Formula; Symmetry; Functional; Remark; E_form [eV atom⁻¹]
trigonal MoS3Sb; P3m1, trigonal; rSCAN; doubtful: it includes the strain energy of another functional's geometry; -0.17